Simulation summary

Task: estimate the PBEsol+SOC result for the (100) surface of MnFe7 in I4/mmm (3.9 Å film) (remark: doubtful).
Answer: electronic density of states near the Fermi level (within about 0.2 eV) 1.662 states/eV per atom, maximum site-projected spin moment 2.570 Bohr magnetons and maximum absolute site-resolved orbital moment m$_{orb}$ 0.060 Bohr magnetons

Q: What does r2SCAN meta-GGA give for the (100) ZrYAs surface in #139 (8.1-Å-thick slab)?
A: The electronic density of states near the Fermi level (within about 0.2 eV) is 0.975 states/eV per atom.

Q: What does WC give for HfRuPtSi2 in I-4m2?
A: The electronic density of states near the Fermi level (within about 0.2 eV) is 0.364 states/eV per atom.

Task: estimate the DFT (PBEsol) result for the (311) L12 Pd$_{3}$Ti surface in #221 (3.5-Å-thick slab).
Answer: electronic density of states near the Fermi level (within about 0.2 eV) 0.759 states/eV per atom

Q: What does HSE06+D3(BJ) give for a sheet of HfTe2 in R-3m (3 layers)?
A: The electronic density of states near the Fermi level (within about 0.2 eV) is 0.096 states/eV per atom.

Task: estimate the HSE06 hybrid DFT result for the (100) SnNb$_{2}$Hf surface in #11 (12.7-Å-thick slab).
Answer: electronic density of states near the Fermi level (within about 0.2 eV) 0.670 states/eV per atom

Task: estimate the r2SCAN meta-GGA result for the (100) Au$_{2}$PdTi surface in #59 (7.0-Å-thick slab).
Answer: electronic density of states near the Fermi level (within about 0.2 eV) 0.809 states/eV per atom

Q: What does BEEF-vdW give for TlCo$_{2}$Se$_{2}$ in #139?
A: The electronic density of states near the Fermi level (within about 0.2 eV) is 0.719 states/eV per atom, the DOS spin polarization near E$_{F}$ is 20.37 % and the maximum site-projected spin moment is 0.776 Bohr magnetons.
In the lab, it shows an ordered moment of 0.46 μB (for Co, incommensurate helical structure, moments in ab-plane, neutron diffraction).